Simulation summary

Task: estimate the HSE06 result for the (100) NiAuSn$_2$ surface in #59 (thickness t = 7.7 Å).
Answer: workfunction 4.42 eV

Task: estimate the r2SCAN result for the (11$\bar{2}$0) SrAuAs surface in #187 (thickness t = 11.0 Å).
Answer: workfunction 3.60 eV

Q: What does r2SCAN+SOC give for the (101) Ti$_3$MoCu$_2$ surface in #123 (thickness t = 11.8 Å)?
A: The workfunction is 4.04 eV.

Q: What does PBEsol+SOC give for a film, in (001) orientation, of cerous sulfide (≈8 Å thick, S → Te substitution at the outermost S sites)?
A: The workfunction is 3.99 eV.

Task: estimate the PBEsol result for the (100) Fe$_2$TlSe$_2$ surface in #139 (thickness t = 3.6 Å).
Answer: workfunction 4.19 eV

Q: What does BLYP give for the (11$\bar{2}$0) Pt$_3$Pd$_2$Zn$_4$ surface in #164 (thickness t = 8.5 Å)?
A: The workfunction is 4.44 eV.

Task: estimate the r2SCAN result for bromine incorporated on the sulfur sublattice (next to 2 Te and 1 Zr) in a sheet of ZrTeS$_4$ (on 1 of 48 sublattice sites) (remark: doubtful: the cells may differ in a second way, such as a distortion that only some of them made, so their differences needn't come from the stated change).
Answer: workfunction 4.75 eV

Q: What does HISS+SOC give for the (100) Nb$_3$Ni$_5$Sb$_5$ surface in #5 (thickness t = 9.2 Å)?
A: The workfunction is 4.53 eV.

Q: What does PBEsol give for the (10$\bar{1}$0) Mg$_2$Ga surface in #155 (thickness t = 9.2 Å)?
A: The workfunction is 3.52 eV.

Task: estimate the PBEsol result for the (110) Fe$_6$PtPdNi$_2$ surface in #99 (thickness t = 5.6 Å).
Answer: workfunction 4.85 eV

Task: estimate the PBEsol result for the (100) Pd$_4$Ag$_3$Ga surface in #139 (thickness t = 6.2 Å).
Answer: workfunction 4.91 eV

Q: What does HISS give for the (100) ScHfSn surface in #129 (thickness t = 6.3 Å)?
A: The workfunction is 3.72 eV.

Task: estimate the PBEsol result for the (101) Ta$_4$NiP surface in #124 (thickness t = 5.7 Å).
Answer: workfunction 4.20 eV

Q: What does HSE06 give for the (010) IrGa$_2$O$_6$ surface in #58 (thickness t = 10.3 Å)?
A: The workfunction is 7.45 eV.

Q: What does MS0 give for the (110) surface of TiVMoPt in F-43m (8.7 Å film)?
A: The workfunction is 4.69 eV.

Task: estimate the r2SCAN result for the (100) Rh$_2$Pt surface in #139 (thickness t = 4.1 Å).
Answer: workfunction 4.69 eV